Simulation summary

When WB2 on Si(001) is calculated with r²SCAN with HSE06 band edges (remark: this method failed its lab check), the Schottky barrier to the conduction band is 0.65 eV and the Schottky barrier to the valence band is 0.47 eV.